DFT results

With WC, we obtain for MgZnSe2 in R-3m a bulk modulus of 70 GPa.

Calculations on Rb₂NbCl₃F in Immm with MACE-MPA-0 (machine-learned potential) yield a bulk modulus of 23 GPa.

Calculations on Hg₂CdSTe₂ in Cm with Stillinger-Weber (force field) yield a bulk modulus of 48 GPa.

Calculations on Ag₄TiGeS₆ in P1 with PBEsol yield a bulk modulus of 58 GPa.

With PET-MAD-S 1.6 (machine-learned potential), we obtain for Ti₃Ru₄Cu in R3̄m a bulk modulus of 180 GPa.

With WC, we obtain for Cs2BaH4 in I4/mmm a bulk modulus of 15 GPa.

Calculations on LaRhGe in P4/nmm with PBEsol yield a bulk modulus of 73 GPa.

Calculations on Ca₃La₃AsP₂S₃ in Cm with PBEsol yield a bulk modulus of 63 GPa.

With MACE-MPA-0 (machine-learned potential), we obtain for Hf3Co6AlIn2 in Immm a bulk modulus of 168 GPa.

Calculations on copper tantalum sulfide in P4̄3m with PBEsol yield a bulk modulus of 93 GPa.

With PET-MAD-S 1.6 (machine-learned potential), we obtain for Be₂Zn₂TeSe₃ in C2 a bulk modulus of 63 GPa.

With PBEsol, we obtain for WNi₂ in Cmcm a bulk modulus of 281 GPa.

Calculations on BaZnOSe in Cmcm with PBEsol yield a bulk modulus of 60 GPa.

With SevenNet-0 (machine-learned potential), we obtain for Y₄Hf₃ZrSb₄ in C2/m a bulk modulus of 83 GPa.

With MACE-MPA-0 (machine-learned potential), we obtain for ZrPd₂Zn₃ in P4mm a bulk modulus of 103 GPa.

Calculations on Y₄ZrNbZn₆ in C2/m with SevenNet-l3i5 (machine-learned potential) yield a bulk modulus of 78 GPa.

Calculations on Hf₃S₂Se₂Te₂ in P3m1 with rVV10 yield a bulk modulus of 33 GPa.

With PBEsol, we obtain for TiWRu₆ in P4/mmm a bulk modulus of 303 GPa.

Calculations on Ta₃Ir₂In₃ in P6̄2m with SevenNet-l3i5 (machine-learned potential) (remark: doubtful: it relaxed to a cell whose proportions differ from the given one's by over 8%) yield a bulk modulus of 146 GPa.

Calculations on CaBi2O6 in P-31m with PBEsol yield a bulk modulus of 86 GPa.

Calculations on Ba2SrCu6Ga3 in C2/m with PBEsol yield a bulk modulus of 58 GPa.

With PET-OMat-S (machine-learned potential), we obtain for La₂ZnPtO₆ in R3̄ a bulk modulus of 149 GPa.

Calculations on ZrVCr₄ in F4̄3m with MACE-MPA-0 (machine-learned potential) yield a bulk modulus of 157 GPa.

With PET-OMAD-S (machine-learned potential), we obtain for CsLi₂TeCl in I4mm a bulk modulus of 13 GPa.